Calculated properties

At the r2SCAN+rVV10 level, the reaction In-O + HF → In-F + H-O of one molecule with one In-O bond in amorphous-phase InGaZnO$_{4}$ (at one 2.13 Å bond picked as typical, with the attacked In bonded to 6 O, and the leaving O to 1 Ga and 2 In at angles of 98° and 136° to the bond, in the product) (remark: a learned potential made the glass; other bonds change too; the molecule falls apart with no barrier; the attacked bond doesn't fully break) shows a partial charge of the attacked indium from Bader analysis of 1.97 e, an atoms-in-molecules (AIM) net charge of the leaving oxygen of -1.32 e, a Bader charge of the molecule-derived F of -0.80 e and a QTAIM charge of the transferred H atom of 0.62 e.